| Crystal | Symmetry | Theory | Magnetic moment per atom [μ_B/atom] |
|---|---|---|---|
| ordered CoGe<sub>0.5</sub>Si<sub>0.5</sub> | P2<sub>1</sub>/m | PBE | 0.08 |